Formula  Method  Result
+3%-strained osmium (0001) surface with adsorbed O atoms  the mean of r²SCAN and BEEF-vdW  oxygen adsorption energy (θ = 1/4 ML) -2.74 eV; differential O adsorption energy from 1/4 to 1/2 ML -2.17 eV; E$_{ads}$(O) from 1/2 to 1 ML -1.68 eV; adsorption-induced work-function shift ΔΦ at θ = 1/4 ML 0.01 eV; ν$_{⊥}$(O) at 1/4 ML 471 1/cm; layer inversion energy for the two outermost layers under adsorbed oxygen 0.00 eV per atom
a Σ17(334) grain boundary in Mo with its tight atom taken out  r²SCAN (our DFT code, on a learned potential's structure, lead ang: 30, mesh ang: 28, transmission mesh ang: 130)  GB resistance-area product (RA) 0.699 fΩ m²
O hop at Si(110)/SiO$_{2}$ (interface model B, path O–Si⁴⁺–O around site 23, θ(Si–O–Si) = 139°, 128°)  HSE06 (VASP, on relaxed structures, force limit: 0.015)  migration energy 1.74 eV
O–Si⁴⁺–O hop of N around site 77 (∠Si–O–Si = 137° and 126°) in model A of a-SiO$_{2}$  HSE06 (VASP, on a learned potential's structure)  site energy difference (final site minus initial site) -0.720 eV
F2(HO)Si-OSiH3  MP2 (Psi4)  reaction energy with a CF radical -1.825 eV
oxygen on the Ru(0001)-supported Rh monolayer following 30 L O$_{2}$ exposure at 200 K  the mean of r²SCAN and BEEF-vdW  differential adsorption energy ΔE$_{diff}$ of the last O adatoms -1.68 eV; average adsorption energy E$_{ads}$ per oxygen adatom -1.75 eV
substitutional arsenic impurity at the a-Ti$_{0.50}$(Si,Ge)0.50-on-Si$_{0.5}$Ge$_{0.5}$ contact (sample 12, atomic plane 3, Si site 2, first shell of 2 Ge and 2 Si)  r2SCAN  volume change on adding the dopant 3.01 Å³; energy left over after taking out the dopant atom 0.0019 eV; absolute residual volume change after dopant removal 0.23 Å³
Ge migration path Si(0)-Si(+2)-O at the SiO$_{2}$-on-Si(001) interface (model A, entry 7, Si-Si spacing 2.40 Å, Si-O-Si angle 136 deg)  HSE06 (VASP, on a learned potential's structure, mesh: 2)  formation energy with the atom's chemical potential taken in crystalline Si 3.19 eV